{"compound": "CaZr₀.₇₅Sn₀.₂₅O₃/KTa₀.₂₅Nb₀.₇₅O₃ on SrTiO₃(001)", "method": "a dielectric-dependent hybrid + spin-orbit coupling", "hole barrier from the first layer into the second [eV]": -0.273, "computed first layer's gap [eV]": 6.589, "computed second layer's gap [eV]": 3.118}
{"compound": "Pm3̄m HfRu(110)/I4₁/amd TiO₂(101) interface", "method": "r2SCAN+rVV10", "remark": "this method failed a lab check: work of separation", "work of separation [J/m²]": 2.13}
{"compound": "amorphous Si2Ta2O9 on GaN", "method": "r2SCAN with hybrid band edges", "remark": "a learned potential made the glass; this method failed a lab check: barrier for electrons", "electron barrier [eV]": 1.868}
{"compound": "largely disordered La gate on amorphous HfO₂", "method": "r2SCAN meta-GGA", "remark": "a learned potential made the glass", "work function of the parted electrode [eV]": 2.757, "unrelaxed work of separation [J/m²]": 3.425}
{"compound": "P4/mmm CoPt(001)/Pm3̄m RbGeI₃(100) interface", "method": "r2SCAN+rVV10", "shortest distance across [Å]": 2.30, "interface dipole [eV]": -0.34}
{"compound": "Dy in contact with In₂AsP(001)", "method": "r2SCAN meta-GGA", "interface energy [J/m²]": -3.53}
{"compound": "In₀.₁₂₅Ga₀.₈₇₅As/AlAs₀.₈₇₅Sb₀.₁₂₅ on InP(001)", "method": "HSE06 + spin-orbit coupling", "electron barrier from the first layer into the second [eV]": 0.523, "hole barrier from the first layer into the second [eV]": 0.398, "computed first layer's gap [eV]": 0.616, "computed second layer's gap [eV]": 1.537}
{"compound": "HfGa2 on AlN(0001)", "method": "r2SCAN meta-GGA", "interface energy [J/m²]": 1.99}
{"compound": "LaZn₅ in contact with 3C-SiC(100)", "method": "r2SCAN meta-GGA", "interface energy [J/m²]": 1.80}
{"compound": "P-3m1 HfS2(0001) on Fm-3m Mg2Ge(110)", "method": "r2SCAN+rVV10 with HSE06 band edges", "valence offset (film less substrate) [eV]": -1.60, "conduction offset (film less substrate) [eV]": -0.17}
{"compound": "CuZn(110)/TeO₂(101) interface", "method": "r2SCAN+rVV10", "remark": "this method failed its lab check", "work of separation [J/m²]": 0.85, "work of adhesion (at most twice the metal's surface energy) [J/m²]": 0.85, "contact angle [degrees]": 118}
{"compound": "AlP/GaP on GaP(001)", "experimental value": "the interface of AlP with GaP (zincblende): valence band offset = 0.55 eV (GaP's edge is the higher)", "method": "HSE06 + spin-orbit coupling", "electron barrier from the first layer into the second [eV]": 0.612, "hole barrier from the first layer into the second [eV]": -0.598, "computed first layer's gap [eV]": 2.204, "computed second layer's gap [eV]": 2.218}
{"compound": "Pa3̄ PtAs₂(100)/I4/mcm SrS₂(001) interface", "method": "r2SCAN+rVV10", "work of separation [J/m²]": 1.65, "shortest distance across [Å]": 2.22, "interface dipole [eV]": -1.41}
{"compound": "crystalline NbTaN2 on amorphous ZrO2 with 7 O/nm² between them", "method": "r2SCAN meta-GGA", "remark": "a learned potential made the glass; this method failed its lab check", "effective work function [eV]": 5.122}
{"compound": "P4/mmm CoPt(100)/Cmc2₁ Y₃GaO₆(110) interface", "method": "r2SCAN+rVV10", "remark": "this method failed a lab check: work of separation", "work of separation [J/m²]": 1.74}
{"compound": "I4/mmm K₂HgO₂(001)/Fm3̄m RbH(100)", "method": "r2SCAN+rVV10 with HSE06 band edges", "valence offset (film less substrate) [eV]": -0.15, "conduction offset (film less substrate) [eV]": -0.77}